First-principles data

Sn(NMe2)4 adsorbed on fluorinated anatase TiO2(101), with 5.2 terminal F and 5.2 bridging F per nm², molecularly adsorbed at 0.86 per nm² by r2SCAN+rVV10 (remark: the gap nearly closes, so it's sensitive to the cell and method; at best metastable, as a reacted form is lower in r2SCAN+rVV10) → shortest adsorbate-surface Sn(ads)···F(surf) contact (non-bonded) 2.98 Å, largest change in Sn–N bond distance upon adsorption 0.082 Å, largest change in C–N bond distance upon adsorption -0.014 Å